orthorhombic nickel monosilicide [Pnma], defect complex of Al_Si with off-centre N_Ni, structure type: MnP, supercell size: 96 sites | PBEsol on rescaled r²SCAN geometries (remark: not checked against measurements; may include binding to the vacancy beside N; the interaction reaches far, so further shells and periodic images may matter; only an order of magnitude, with no vibrational entropy) | log₁₀ Keq for the pairing reaction X + Y ⇌ XY at 100 °C (dilute limit, concentrations normalized per host atom): 5.4 | log₁₀ Keq for the pairing reaction X + Y ⇌ XY at 400 °C (dilute limit, concentrations normalized per host atom): 3.2
cubic molybdenum [Im-3m], F(off-centre, vacant Mo site)–S(Mo site) pair, supercell, N_sites = 108 | r²SCAN (remark: not checked against measurements; may include binding to the vacancy beside F; the two sharing one site, which wasn't tried, may be lower; only an order of magnitude, with no vibrational entropy) | log₁₀ Keq for the pairing reaction X + Y ⇌ XY at 100 °C (dilute limit, concentrations normalized per host atom): 17.1 | log₁₀ Keq for the pairing reaction X + Y ⇌ XY at 400 °C (dilute limit, concentrations normalized per host atom): 9.4